| compound | space group | case | theory | remark | result |
|---|---|---|---|---|---|
| α-Al2O3 | - | chlorine substituting for oxygen adjacent to gallium substituting for aluminum, lowest formation energy configuration for each q | HSE | not checked against measurements | change in charged-state formation energy at EF = VBM, q = +1, hydrostatic ΔV/V = -1.5% 347 meV; change in charged-state formation energy at EF = VBM, q = +1, hydrostatic ΔV/V = +1.5% -338 meV; strain-induced shift in formation energy under -2% in-plane biaxial strain on (001), q = +1, EF = E_VBM 787 meV; strain-induced shift in formation energy under +2% in-plane biaxial strain on (001), q = +1, EF = E_VBM -540 meV; change in defect formation energy at -1% strain under uniaxial stress along [100] for charge state +1, most favorable orientation, Fermi level at the VBM 127 meV; change in defect formation energy at +1% strain under uniaxial stress along [100] for charge state +1, most favorable orientation, Fermi level at the VBM -114 meV |
| monoclinic HfO2 | P21/c | Si on Hf's site next to Sn on Hf's site, in its lowest form at each charge | HSE | not checked against measurements | change in charged-state formation energy at EF = VBM, q = -2, hydrostatic ΔV/V = -1.5% 266 meV; change in charged-state formation energy at EF = VBM, q = -2, hydrostatic ΔV/V = +1.5% -246 meV; strain-induced shift in formation energy under -2% in-plane biaxial strain on (001), q = -2, EF = E_VBM 387 meV; strain-induced shift in formation energy under +2% in-plane biaxial strain on (001), q = -2, EF = E_VBM -483 meV; formation energy change ΔE_form at the VBM for defect charge -2 (uniaxial stress ∥ [100], -1% strain) 214 meV; formation energy change ΔE_form at the VBM for defect charge -2 (uniaxial stress ∥ [100], +1% strain) -226 meV |